Simulation summary

| crystal | space group | case | theory | remark | result |
|---|---|---|---|---|---|
| CsYCdBr6 | P312 | (11-20) surface, 7.2 Å film | optB88-vdW | - | electron affinity 3.61 eV |
| H2P2ZrO6 | P-3 | sheet, 2 layers | DFT-r2SCAN | - | IP 7.07 eV |
| tetragonal GdPt2Si2 | P4/nmm, #129 | (100) facet, 8.3 Å film | HSEsol | - | calculated band gap 0.00 eV |
| Ag3Zn6GaB2O12 | I222 | - | DFT (LDA) | doubtful: it includes the strain energy of another functional's geometry | ΔE_f -1.71 eV/atom |
| FePd2O6 | - | neutral antisite Pd on the Fe sublattice in a sheet, 36-atom cell, from the pure elements | r2SCAN+rVV10 | doubtful: the cells may differ in a second way, such as a distortion that only some of them made, so their differences needn't come from the stated change | defect formation energy 1.84 eV |
| IrAl3 | P63/mmc | In substituting for Al (3-fold site), 4.17% In | MS-PBEl | - | mean density of states in a window of roughly ±0.4 eV centred on E_F 0.227 states/eV per atom |
| tetragonal FePt2Au | P4/mmm, #123 | (110) facet, 3.9 Å film | r2SCAN+SOC | - | mean density of states in a window of roughly ±0.2 eV centred on E_F 0.754 states/eV per atom; maximum local spin moment 3.417 μ_B; largest single-atom μ_orb (magnitude) 0.097 μ_B |
| RbLiBr2 | Immm | neutral Li vacancy, 40-atom cell, from the pure elements | DFT (LDA) | doubtful: it includes the strain energy of another functional's geometry | defect formation energy 4.31 eV |